First-principles data

When NbS2 (R-3m) (-1.5% biaxial strain in the (0001) plane) is calculated with TASK, the density of states within about 0.2 eV of the Fermi level is 0.533 states/eV per atom and the mean Fermi velocity is 4.876 10⁵ m/s.
When BaYB2O6 (R-3) is calculated with rMS-RPBEl (remark: doubtful: the average over energy may be far from the value at the Fermi level itself, and can even change the other way), the density of states within about 0.2 eV of the Fermi level is 0.891 states/eV per atom.
When tetragonal As1 Zr2 (No. 139) is calculated with MS-B86bl, the density of states within about 0.2 eV of the Fermi level is 0.599 states/eV per atom.
We ran r2SCAN+SOC on tetragonal Cu2 Ti3 (No. 139) and found that its density of states within about 0.2 eV of the Fermi level is 1.035 states/eV per atom.
When cubic C1 Si1 Ti3 (No. 221) (keeping the Ti3GaC lattice) is calculated with HSE06, the density of states within about 0.2 eV of the Fermi level is 0.670 states/eV per atom.
We ran r2SCAN on TiTaNb2 (Pmmm) (on the lattice of TiTaW2) and found that its density of states within about 0.2 eV of the Fermi level is 1.418 states/eV per atom, its mean Fermi velocity is 4.473 10⁵ m/s, its Drude plasma energy (mean over directions) is 7.882 eV and its resistivity times mean free path, ρλ (mean over directions) is 4.453 10⁻¹⁶ Ω m².
When cubic lutetium hexaboride (LuB6) (No. 221) is calculated with HSE06, the density of states within about 0.2 eV of the Fermi level is 0.101 states/eV per atom.
We ran PBEsol on rhombohedral Cu1 La1 Ni1 Zn1 (No. 160) (keeping the YNiCuZn lattice) and found that its density of states within about 0.2 eV of the Fermi level is 0.643 states/eV per atom, its mean Fermi velocity is 4.220 10⁵ m/s, its Drude plasma energy (mean over directions) is 4.786 eV, its Drude plasma energy (in the basal plane) is 5.385 eV, its Drude plasma energy (along c) is 3.275 eV and its resistivity times mean free path, ρλ (mean over directions) is 10.56 10⁻¹⁶ Ω m².
We ran r2SCAN on trigonal Al1 As1 Ga2 N2 (No. 156) (keeping the Ga2AlN2P lattice) and found that its density of states within about 0.2 eV of the Fermi level is 0.126 states/eV per atom.
We ran r2SCAN+SOC on In5PAs2Sb2 (C2/m) (+6.75% shear strain between [001] and [010]) and found that its density of states within about 0.2 eV of the Fermi level is 0.444 states/eV per atom.
When trigonal Ag2 Al3 Cu1 (No. 164) (keeping the Pd2CuAl3 lattice) is calculated with LDA, the density of states within about 0.2 eV of the Fermi level is 0.314 states/eV per atom.
When tetragonal Pb1 Sb4 Sn1 Zn2 (No. 82) is calculated with LDA, the density of states within about 0.2 eV of the Fermi level is 0.077 states/eV per atom.